Computed values

orthorhombic AgZnGaTe3 (C2221, no. 20), (150)-oriented surface by r2SCAN+rVV10 → surface energy per unit area 0.49 J/m^2
monoclinic Na2PdBr6 (P21/c, no. 14), (10-2)-oriented surface by r2SCAN+rVV10 → surface energy per unit area 0.19 J/m^2
PbCl2-type zirconium diantimonide, (001)-oriented surface by DFT-r2SCAN → surface energy per unit area 0.90 J/m^2
trigonal Ti3Ni4Ga2 (P-3m1, no. 164), (0001)-oriented surface, nonmagnetic calculation by DFT-r2SCAN → surface energy per unit area 1.98 J/m^2
monoclinic HfNb6Mo2 (C2/m, no. 12), (20-3)-oriented surface by DFT-r2SCAN → surface energy per unit area 2.48 J/m^2
rhombohedral BaSrBiSbO6 (R3, no. 146), (10-14)-oriented surface by DFT-r2SCAN → surface energy per unit area 0.78 J/m^2
hexagonal Ho5Tl4 (P63/mcm, no. 193), (10-10)-oriented surface by DFT-r2SCAN → surface energy per unit area 1.02 J/m^2
cubic Sr3Ta4O12 (Im-3, no. 204), (100)-oriented surface by r2SCAN+rVV10 → surface energy per unit area 1.43 J/m^2
monoclinic Ag2HgSiSeS3 (Pc, no. 7), (110)-oriented surface by r2SCAN+rVV10 → surface energy per unit area 0.35 J/m^2
tetragonal GdCuSb2 (P4/nmm, no. 129), (111)-oriented surface by DFT-r2SCAN → surface energy per unit area 0.80 J/m^2
Hf5OsSb2 (I4/mcm), (310) surface by DFT-r2SCAN → surface energy per unit area 1.44 J/m^2
FePb2 (I4/mcm), (112) surface by DFT-r2SCAN → surface energy per unit area 0.52 J/m^2
orthorhombic Mg3ZnSe4 (Pmn21, no. 31), (120)-oriented surface by r2SCAN+rVV10 → surface energy per unit area 0.56 J/m^2
cubic Zr6Cu7Zn16 (Fm-3m, no. 225), (311)-oriented surface by DFT-PBEsol → surface energy per unit area 1.84 J/m^2
orthorhombic LaInS3 (Pnma, no. 62), (001)-oriented surface by DFT-r2SCAN → surface energy per unit area 0.45 J/m^2
tetragonal Ba2LuAuO4 (P4/mmm, no. 123), (110)-oriented surface by DFT-r2SCAN → surface energy per unit area 0.73 J/m^2
LuB4 (P4/mbm), (211) surface by r2SCAN+rVV10 → surface energy per unit area 2.29 J/m^2
orthorhombic MgNi2O3(O2) (Cmcm, no. 63), (041)-oriented surface by DFT-r2SCAN → surface energy per unit area 0.54 J/m^2
hexagonal Hf5Al3N (P63/mcm, no. 193), (10-11)-oriented surface by DFT-r2SCAN → surface energy per unit area 2.08 J/m^2
cubic Co2AuTe4 (Fd-3m, no. 227), (211)-oriented surface, nonmagnetic calculation by r2SCAN+rVV10 → surface energy per unit area 0.88 J/m^2
Ti2AlSi3 (Amm2), (001) surface by r2SCAN+rVV10 → surface energy per unit area 1.86 J/m^2
β-gallia (C2/m, no. 12), (100)-oriented surface by r2SCAN+rVV10 → surface energy per unit area 0.88 J/m^2
monoclinic InSn3Bi (P21/m, no. 11), (10-1)-oriented surface by RPBE → surface energy per unit area 0.18 J/m^2
orthorhombic Cd2ZnO3 (Imm2, no. 44), (010)-oriented surface by DFT-r2SCAN → surface energy per unit area 1.00 J/m^2
Ag4Ta7SbF48 (P1), (102) surface by r2SCAN+D4 → surface energy per unit area 0.17 J/m^2
tetragonal ZrNi2B2 (I4/mmm, no. 139), (112)-oriented surface, nonmagnetic calculation by DFT-r2SCAN → surface energy per unit area 2.36 J/m^2
orthorhombic BaGe6 (Cmcm, no. 63), (112)-oriented surface by DFT-r2SCAN (remark: perhaps lowered by a distortion) → surface energy per unit area 0.51 J/m^2
Hg3TeSe2 (Cc), (22-1) surface by r2SCAN+rVV10 → surface energy per unit area 0.32 J/m^2
tetragonal MgHgS2 (I-42d, no. 122), (101)-oriented surface by r2SCAN+rVV10 → surface energy per unit area 0.67 J/m^2
Sc6In2O (Fm-3m), (110) surface by DFT-r2SCAN → surface energy per unit area 1.33 J/m^2
zinc blende indium(III) nitride, (111)-oriented surface by DFT-r2SCAN → surface energy per unit area 2.16 J/m^2
hexagonal Nd5Ge3N (P63/mcm, no. 193), (11-21)-oriented surface by DFT-r2SCAN → surface energy per unit area 1.13 J/m^2